Calculated properties

an O vacancy holding two H in amorphous InGaZnO4 (cooled at 270 K/ps), mean over sites
functional: DD-PBE0 + transition-state theory with r2SCAN prefactors
remark: a learned potential made the glass; not checked against measurements; in r2SCAN it would probably ionise first at some sites
log10 of the lowest-barrier hop rate per second, two H on metals → one H on metal + hydroxyl, charge 0, 100 °C: -3.1
log10 of the lowest-barrier hop rate per second, two H on metals → one H on metal + hydroxyl, charge 0, 250 °C: 1.6
log10 of the lowest-barrier hop rate per second, two H on metals → one H on metal + hydroxyl, charge 0, 400 °C: 4.3